DFT results

compound, case, method, remark, stable charge state throughout the Si band gap [e]
an O vacancy near the interface of SiO2 on Si(001) (model 3), "4.2 Å into the amorphous SiO2 from interface 1, at a site bonded to 2 Si", HISS, one site in one model; shallow levels aren't counted, 0.00